First-principles data

MACE-MPA-0 (machine-learned potential) predicts that a neutral oxygen interstitial in Hf4Zr4CN7 (space group Cm, No. 8) (48-atom cell, from the pure elements) has a defect formation energy of -0.51 eV.